Computed values

Sr2YW2N6 (space group I4/mmm), (001) surface; r2SCAN meta-GGA; work function Φ 1.18 eV
Pd$_6$SiAs (2 1 0) surface (space group Pmc2$_1$); r2SCAN meta-GGA; work function Φ 4.71 eV
Hf-Cu compound HfCu$_2$ (space group P6/mmm), (10-11)-oriented surface; r2SCAN meta-GGA; work function Φ 4.22 eV
lanthanum ruthenium iridium silicide (LaRuIrSi$_2$) (space group I-4m2), (1 1 6)-oriented surface; DFT (PBEsol); work function Φ 3.82 eV
Co-Zn-Ga compound CoZn$_3$Ga (space group R-3m), (21-31)-oriented surface, spin polarization neglected; r2SCAN meta-GGA; work function Φ 4.37 eV
iron chromium nitride (FeCr$_3$N$_2$) (space group P4/nmm), (0 0 1)-oriented surface; r2SCAN meta-GGA; work function Φ 3.35 eV
Sr4Ru7P8 (space group P42/mmc), (001) surface; r2SCAN meta-GGA; work function Φ 1.51 eV
cobalt manganese nitride (Co$_2$MnN$_3$) (space group Imm2), (0 1 0)-oriented surface; r2SCAN meta-GGA; work function Φ 5.12 eV